{"compound": "yttrium copper phosphide YCu4P2", "space_group": "P4_2/mnm, No. 136", "method": "r2SCAN", "lowest principal value of ρe-ph at 300 K from r2SCAN with any correction for spin-orbit interaction [uOhm cm]": 16.16}
{"compound": "Ca-La-Zn compound CaLaZn10", "space_group": "P6/mmm, No. 191", "system": "spin-orbit: if heavy", "method": "r2SCAN", "lowest principal value of ρe-ph at 300 K from r2SCAN with any correction for spin-orbit interaction [uOhm cm]": 14.12, "ratio of worst-direction to best-direction resistivity in r2SCAN, after any SOC correction": 1.64, "electrical resistivity due to phonon scattering at 77 K in the Ziman approximation, using r2SCAN with any correction for spin-orbit interaction [uOhm cm]": 3.59, "(1/ρ)(dρ/dT) of the phonon-limited resistivity at 300 K in r2SCAN with any SOC correction [% per K]": 0.350, "electron Drude lifetime τD at T = 300 K from r2SCAN, with spin–orbit correction if any [fs]": 9.8, "r2SCAN plasma energy including any spin-orbit correction [eV]": 5.11}
{"compound": "Na-Mg-In compound Na2MgIn", "space_group": "F-43m, No. 216", "method": "r2SCAN", "lowest principal value of ρe-ph at 300 K from r2SCAN with any correction for spin-orbit interaction [uOhm cm]": 15.05}
{"compound": "V3Mo2Ru", "space_group": "Cmmm", "method": "r2SCAN", "lowest principal value of ρe-ph at 300 K from r2SCAN with any correction for spin-orbit interaction [uOhm cm]": 9.85}
{"compound": "scandium selenide Sc6Se5", "space_group": "C2/m, No. 12", "method": "r2SCAN", "lowest principal value of ρe-ph at 300 K from r2SCAN with any correction for spin-orbit interaction [uOhm cm]": 108.43}
{"compound": "alpha-ThSi2-type lanthanum disilicide", "method": "r2SCAN", "lowest principal value of ρe-ph at 300 K from r2SCAN with any correction for spin-orbit interaction [uOhm cm]": 22.04}
{"compound": "titanium aluminum silicide Ti6AlSi", "space_group": "P-6m2, No. 187", "method": "r2SCAN", "lowest principal value of ρe-ph at 300 K from r2SCAN with any correction for spin-orbit interaction [uOhm cm]": 58.33}
{"compound": "Pd-Zn compound Pd2Zn", "space_group": "Pnma, No. 62", "method": "r2SCAN", "lowest principal value of ρe-ph at 300 K from r2SCAN with any correction for spin-orbit interaction [uOhm cm]": 4.99}
{"compound": "Ti2AlC MAX phase", "space_group": "P63/mmc", "method": "r2SCAN", "lowest principal value of ρe-ph at 300 K from r2SCAN with any correction for spin-orbit interaction [uOhm cm]": 8.37}
{"compound": "Ti6O2N", "space_group": "P-31m, No. 162", "method": "r2SCAN", "lowest principal value of ρe-ph at 300 K from r2SCAN with any correction for spin-orbit interaction [uOhm cm]": 80.07}
{"compound": "Ca-Cu-Zn compound CaCu3Zn2", "space_group": "P6/mmm, No. 191", "method": "r2SCAN", "lowest principal value of ρe-ph at 300 K from r2SCAN with any correction for spin-orbit interaction [uOhm cm]": 4.63}
{"compound": "Ti4BN2", "space_group": "Cmcm", "system": "spin-orbit: if heavy", "method": "r2SCAN", "lowest principal value of ρe-ph at 300 K from r2SCAN with any correction for spin-orbit interaction [uOhm cm]": 23.93, "ratio of worst-direction to best-direction resistivity in r2SCAN, after any SOC correction": 4.90, "electrical resistivity due to phonon scattering at 77 K in the Ziman approximation, using r2SCAN with any correction for spin-orbit interaction [uOhm cm]": 2.38, "phonon-limited TCR at 300 K [% per K]": 0.452, "electron Drude lifetime τD at T = 300 K from r2SCAN, with spin–orbit correction if any [fs]": 10.7, "r2SCAN plasma energy including any spin-orbit correction [eV]": 3.60}
{"compound": "yttrium aluminum oxide Y4Al2O", "space_group": "I4/mmm, No. 139", "method": "r2SCAN", "lowest principal value of ρe-ph at 300 K from r2SCAN with any correction for spin-orbit interaction [uOhm cm]": 85.84}
{"compound": "Sc2AsS", "space_group": "R-3m, No. 166", "method": "r2SCAN", "lowest principal value of ρe-ph at 300 K from r2SCAN with any correction for spin-orbit interaction [uOhm cm]": 17.16}
{"compound": "Ni-Zn-Al compound Ni6Zn5Al", "space_group": "P2/m, No. 10", "method": "r2SCAN", "lowest principal value of ρe-ph at 300 K from r2SCAN with any correction for spin-orbit interaction [uOhm cm]": 3.00}
{"compound": "CaMg8Pd4", "space_group": "I4/mmm", "method": "r2SCAN", "lowest principal value of ρe-ph at 300 K from r2SCAN with any correction for spin-orbit interaction [uOhm cm]": 7.23}
{"compound": "Ba-Ag-In compound Ba4Ag3In", "space_group": "Pmm2, No. 25", "method": "r2SCAN", "lowest principal value of ρe-ph at 300 K from r2SCAN with any correction for spin-orbit interaction [uOhm cm]": 46.88}
{"compound": "aluminum titanium nitride AlTi3N4", "space_group": "Pm-3m, No. 221", "method": "r2SCAN", "lowest principal value of ρe-ph at 300 K from r2SCAN with any correction for spin-orbit interaction [uOhm cm]": 21.24}
{"compound": "V-Mo-Al compound V6Mo5Al", "space_group": "Immm, No. 71", "method": "r2SCAN", "lowest principal value of ρe-ph at 300 K from r2SCAN with any correction for spin-orbit interaction [uOhm cm]": 22.70}
{"compound": "Y4CN", "space_group": "Imma, No. 74", "method": "r2SCAN", "lowest principal value of ρe-ph at 300 K from r2SCAN with any correction for spin-orbit interaction [uOhm cm]": 50.84}
{"compound": "sodium nickel phosphide NaNi4P2", "space_group": "P4_2/mnm, No. 136", "method": "r2SCAN", "lowest principal value of ρe-ph at 300 K from r2SCAN with any correction for spin-orbit interaction [uOhm cm]": 17.09}
{"compound": "zirconium niobium carbide Zr3NbC", "space_group": "C2/m, No. 12", "method": "r2SCAN", "lowest principal value of ρe-ph at 300 K from r2SCAN with any correction for spin-orbit interaction [uOhm cm]": 76.65}
{"compound": "MgZr3O", "space_group": "Cmcm", "method": "r2SCAN", "lowest principal value of ρe-ph at 300 K from r2SCAN with any correction for spin-orbit interaction [uOhm cm]": 29.08}
{"compound": "gallium titanium nitride GaTi3N4", "space_group": "Pm-3m, No. 221", "method": "r2SCAN", "lowest principal value of ρe-ph at 300 K from r2SCAN with any correction for spin-orbit interaction [uOhm cm]": 29.43}